DFT results

r2SCAN+rVV10 gives monoclinic KAc3GeTe3 [P21/m] a net magnetic moment of 0.00 μB per atom.

DFT (r2SCAN) gives the (100) surface of YGaN2 [Pna21] an ionization potential of 3.57 eV.

hybrid DFT (HSE06) predicts that orthorhombic bismuth aluminum oxide (Bi2Al4O9) [Pbam] has a complexity factor of the electrons in HSE06 of 1.1, an electron mass in HSE06, in the lightest direction of 0.52 mₑ, an electron mass in HSE06, in the heaviest direction of 1.32 mₑ, a least vertical distance from the electrons' band to the next, near its edge, in HSE06 of 0.56 eV, an assured complexity factor of the electrons in HSE06 of 1.1 and an assured density-of-states mass of the electrons in HSE06 of 0.69 mₑ.

DFT (r2SCAN) predicts that hexagonal Zr2CO [P63/mmc] has a formation energy of -1.89 eV per atom.

r2SCAN+rVV10 gives cubic Rb2NaAsCl6 [Fm-3m] a shear modulus of 15 GPa and a Young's modulus of 37 GPa.

r2SCAN+U predicts that monoclinic KLi8CuCo5Si5O20 [Pc] has a computed least direct gap of 2.03 eV.

DFT (r2SCAN) gives cubic KSr7Al4Nb4O24 [P-43m] an energy above competing phases of 21 meV/atom and a states at Fermi level of 0.31 per eV per atom.

DFT (r2SCAN) predicts that trigonal lutetium copper sulfide (LuCuS2) [P3m1] has a formation energy of -1.56 eV per atom.

DFT (r2SCAN) predicts that orthorhombic Na-Pt-Ga compound Na3Pt4Ga7 [Immm] has a bulk modulus of 61 GPa.

DFT (r2SCAN) predicts that the (11-20) surface of ScCuBe3Zn [P-6m2] has a work function of 4.08 eV.

DFT (r2SCAN) predicts that triclinic tin oxide (Sn5O6) [P-1] has a net magnetic moment of 0.00 μB per atom.

DFT (r2SCAN) predicts that the (010) face of orthorhombic ordered In0.5Ga0.5N [Pna21] has a surface energy of 1.68 J/m².